Calculated properties

| crystal | symmetry | case | theory | calculated bandgap energy [eV] |
|---|---|---|---|---|
| ordered Mo0.375W0.625 | C2 | cell parameters taken from Nb3W5 | HSE06 | 0.00 |